{"compound": "a-SiO2 with an OH site density of 4.1 sites/nm²", "system": "reaction O-[C3H9Si]* + Hf(OtBu)4 → O-Hf(OtBu)3* + [C3H9Si]OtBu (Hf(OtBu)4 = tetrakis(tert-butoxo)hafnium) at a full inhibitor layer of (dimethylamino)trimethylsilane (bound by SiMe3(NMe2) + H* → SiC3H9* + C2H7N; 2.8 per nm²), 1.45 nm² periodic slab model", "method": "r2SCAN+rVV10", "remark": "one patch of a glass that a learned potential made; the slab has a lower form", "q_Bader of the reacting Si atom at the transition state [e]": 3.02, "q_Bader of the reacting Hf atom at the transition state [e]": 2.66}
{"compound": "one Fe atom on defect-free freestanding single-layer 1H-MoTe2", "method": "HSE06+rVV10 on r2SCAN+rVV10 geometries", "remark": "not checked against measurements; assumes that the spin changes freely", "cross-layer diffusion barrier from the global-minimum site [eV]": 2.01}
{"compound": "elementary step Mo(CH3NCH2)* + * → Mo* + CH3NCH2* on Mo(110)", "method": "rev-vdW-DF2", "remark": "this method missed its lab check", "forward activation barrier from the adsorbed reactant [eV]": 0.49}
{"compound": "the fifth transition state in the aqueous cleavage of the Si-N bond of Si(NH2)2F-NHSiH3 (a cluster model of silicon nitride) by HF", "system": "4 further explicit waters, etchant at 1 mol/L, associative path; at this point: H transfer", "method": "B3LYP-D4/C-PCM", "remark": "a structure keeps a stray imaginary mode; the vibrations don't confirm a saddle", "Si(central)–N(leaving) bond length [Å]": 2.005, "imag. freq. (abs. value) [cm-1]": 14}
{"compound": "WClBr2⁺ → Br⁺ + WClBr in the gas phase", "method": "ωB97M-V//ωB97X-D3(BJ)", "remark": "not checked against measurements; a ground state's spin is unsure", "dissociation energy D_0 [eV]": 7.29}
{"compound": "a 3-layer stack of WS2 in AbA BcB CaC stacking", "system": "sites lettered from the bottom, anions in capitals, doped by two symmetric gates, carriers at 300 K, atoms held fixed, steps are vacuum above minus below, each extrapolated to the plane midway between the outermost atoms", "method": "rev-vdW-DF2", "remark": "the same calculation in r2SCAN+rVV10 missed its lab check", "electrostatic potential jump at a sheet electron density of 3×10¹³ cm⁻² [mV]": -32.2}
{"compound": "Ti(CH3C(CH2)CH3)I3* → TiI3* + CH3C(CH2)CH3* on the Al-terminated γ-TiAl(110) surface", "method": "harmonic transition-state theory on optB88-vdW//rev-vdW-DF2", "remark": "the same calculation in rev-vdW-DF2 missed its lab check on barriers; only an estimate, as no saddle converged", "log₁₀ of the forward rate constant kf (s⁻¹) at 200 °C": 11.6, "log₁₀ of the forward rate constant kf (s⁻¹) at 300 °C": 12.1, "log₁₀ of the forward rate constant kf (s⁻¹) at 400 °C": 12.5, "log10 kb (s⁻¹ per site, unit coverages) at 300 °C": 7.6}
{"compound": "monoclinic HfO2(001) on amorphous SiO2", "system": "O atom (bonded to 2 Si at 1.63 to 1.64 Å with an angle of 142°; 5.1 Å into the amorphous SiO2 from the interface) in a stack", "method": "HSE06 ΔSCF", "remark": "atoms' shifts narrowly missed their lab check; one small model of the interface; includes this model's interface dipole", "O 1s binding energy shift with respect to the average peak position within the monoclinic HfO2 [eV]": 2.00}
{"compound": "SiO2-covered Si3N4", "system": "N atom (bonded to 1 H at 1.01 Å and 2 Si at 1.70 to 1.74 Å; 5.1 Å from the defect's centre; 2.9 Å into the amorphous Si3N4 from the interface) at an N vacancy (charge -3; 5.8 Å into the amorphous Si3N4 from the interface) in a stack", "method": "HSE06 ΔSCF", "remark": "atoms' shifts narrowly missed their lab check; one small model of the interface; atoms move off their sites", "N 1s chemical shift relative to the same atom in the absence of the defect [eV]": -0.65}
{"compound": "gaseous trifluoroiodomethane (CF3I)", "system": "I atom (bonded to C), one molecule in free space", "method": "r2SCAN ΔSCF on r2SCAN+rVV10 geometries", "EB(I 3d5/2) (E_vac = 0, calibrated to one experimental line) [eV]": 627.61, "I 3d5/2 XPS chemical shift referenced to the I atom bonded to H in the free HI molecule [eV]": 0.05, "I 3d5/2 XPS shift due to initial-state effects, relative to H-bound I in HI vapor [eV]": 0.45, "electronic relaxation part of the iodine 3d5/2 XPS shift, referenced to I attached to H in HI vapour [eV]": -0.40}
{"compound": "CHNCH(ads) → HCN(ads) + CH(ads) on CoSi2(111) with Si termination", "method": "rev-vdW-DF2", "remark": "not checked against measurements", "surface reaction energy ΔE, each adsorbate in its own cell [eV]": 0.36}
{"compound": "amorphous multicomponent oxide with In, Ga and Zn cations in a mole ratio of 3:1:1", "system": "In atom (with a share of the trapped electrons; neighbours O at 2.15, 2.19, 2.27 and 2.31 Å; nearest metal In at 2.78 Å; 1.77 Å from the defect) at an O vacancy holding one H (charge -1; as H on metal; the missing O was bonded to 3 In; nearest metals In at 1.8 Å, In at 2.0 Å, In at 2.5 Å, Zn at 2.6 Å and In at 3.6 Å)", "method": "LAK ΔSCF on r2SCAN geometries", "remark": "not checked against measurements; a learned potential made the glass; metals trap two of the electrons, and in HSE06 such forms are almost never as stable as charge +1; without the cell's charged background, about 0.2 eV higher per unit of positive charge", "ΔEB(In 3d) with respect to the pristine-film In average [eV]": -0.28}
{"compound": "one rhodium atom on an unsupported 1H-MoS2 monolayer with two neighbouring sulfur vacancies on the upper side", "system": "adsorbed from above, 79-atom sheet supercell", "method": "r2SCAN+rVV10", "HOMO level, with the atom-side vacuum level as zero [eV]": -5.67, "LUMO energy relative to the vacuum level on the atom's side [eV]": -5.11}
{"compound": "Al2Y", "space_group": "Fd-3m", "system": "interstitial Al, in an open site, not as a dumbbell, lowest such form found", "method": "RPBE + dilute-defect thermodynamics", "remark": "not checked against measurements", "effective formation energy at 300 °C in the stoichiometric crystal [eV]": 3.58, "effective formation energy at 300 °C with 0.2 at.% excess Al [eV]": 3.04, "effective formation energy at 300 °C with 0.2 at.% excess Y [eV]": 4.16}
{"compound": "gas-phase dissociation Sn(NHMe)4 → Sn(NHMe)3 + NHMe", "method": "r2SCAN-D4//ωB97X-D3(BJ)", "remark": "not checked against measurements", "bond dissociation energy (BDE) at 0 K [eV]": 2.27}
{"compound": "a free-standing (010) film of 2 cation layers cut from polar orthorhombic (Pca21) ZrO2", "system": "polar axis c, in-plane lattice relaxed, with areas as cut, bare", "method": "r2SCAN+rVV10", "remark": "this method missed its lab check; the film left that phase as it relaxed, and what it became depends on the search", "interlayer relaxation between cation layers 1 and 2 relative to the bulk (numbered from the surface, averaged over both faces) [%]": 2.3}